r2SCAN gives tetragonal Pd$_2$ZnAl$_4$ (space group P4/mmm) a Pd 4d projected DOS at the Fermi level (states/eV per Pd atom) of 0.10, a Zn 3d projected DOS at the Fermi level (states/eV per Zn atom) of 0.011 and an Al 3p projected DOS at the Fermi level (states/eV per Al atom) of 0.26.